First-principles data

## ordered BaHf0.5Zr0.5O3 (space group P4/mmm), substitutional vanadium on the Hf site, 1/4 substitution
r2SCAN results
net spin magnetisation per cell: 1 μ_B
highest spin moment of any atom: 0.980 μ_B